{"formula": "4H-silicon carbide", "sg": "P6_3mc", "case": "Ti_Si–O_i complex, 4H polytype, charge +1, spin 1/2, on the quasi-cubic site of Si, about Cs symmetry, nucleus: C with 1 O at 1.37 Å, 2 Si at 1.84 Å and 1 Ti at 2.35 Å, with the most spin", "xc": "r²SCAN on HSE06 geometries", "remark": "in a test radical the isotropic part was over 25% off the all-electron value", "carbon-13 contact hyperfine coupling [MHz]": 108, "axial component b of the carbon-13 hyperfine tensor (A∥ = a + 2b) [MHz]": 55.9}